Computed values

[PET-OMAD-S (machine-learned potential)] B2NP [R-3m] (remark: without LO-TO splitting): maximum zone-center phonon frequency (no LO-TO splitting) = 749 cm-1
[rev-vdW-DF2] Sn3Ge7 [R3m] (remark: doubtful): electronic density of states near the Fermi level (within about 0.2 eV) = 0.079 states/eV per atom
[SevenNet-l3i5 (machine-learned potential)] LiCoF4 [P2_1/c], +1% uniaxial strain parallel to [010]: strain energy = 0.101 meV per atom, uniaxial stress σ (positive in tension) = 0.297 GPa
[PBE] ScGaN2 [P3m1], lattice fixed to that of ScAlN2: average electron effective mass = 0.22 m_e
[HSE06] BiFe2AlO6 [R3], -4.5% (0001) biaxial strain: calculated smallest valence-to-conduction band gap at the same k-point = 2.435 eV, maximum spin magnetic moment on a single atom = 4.113 μ_B
[PBEsol] CaF2-type nickel disilicide, -3% [001] uniaxial strain, lateral dimensions fixed: mean nearest-neighbour (NN) spacing = 2.310 Å, shortest bond length from Si to its first coordination sphere = 2.310 Å, maximum first-shell bond length around silicon = 2.310 Å
[GW (G0W0 from PBE)] digallium trisulfide [Imm2], at a pressure of 2 GPa: calculated energy band gap = 2.94 eV; vs lab value: Ga2S3 (α, monoclinic, Cc) at ambient pressure: optical gap = 3.44 eV
[PBE+U] SrV2CrO7 [Pmmn]: unit-cell parameter a = 5.363 Å, b = 10.68 Å, cell length c = 5.523 Å
[r2SCAN] BaAl2TiO6 [P4/mmm]: direction-averaged hole mass m_h (harmonic mean) = 1.921 m_e
[PET-OMAD-S (machine-learned potential)] WMoCSi [Pmm2] (remark: without LO-TO splitting): maximum zone-center phonon frequency (no LO-TO splitting) = 575 cm-1
[PBE] Cs2LiInI6 [P4/mmm], at a pressure of 0.5 GPa: volume per atom = 41.5 Å³ per atom
[PBEsol] LiH [Fm-3m], -2.4% biaxial strain in the (111) plane: unit-cell parameter a = 3.920 Å, mass density = 0.877 g/cc, mean nearest-neighbour (NN) spacing = 1.960 Å, shortest bond length from H to its first coordination sphere = 1.960 Å, maximum first-shell bond length around hydrogen = 1.960 Å, strain perpendicular to the (111) plane = 0.216 %; vs lab value: unstrained LiH (Fm-3m): density = 0.78 g/cm³ (288 to 293 K); unstrained LiH (rock-salt, Fm-3m): a = 4.083 Å (298 K, natural lithium, x-ray diffraction)